compound  space group  case  method  result
Li3NiIr5Zn  Cm  (001) surface, no spin  DFT (PBEsol)  E_surf 1.8 J/m2
TiV2O7  Cmmm, No. 65  -  r2SCAN+U, of the electrons alone, at long wavelengths  birefringence magnitude 0.296; index of refraction 2.219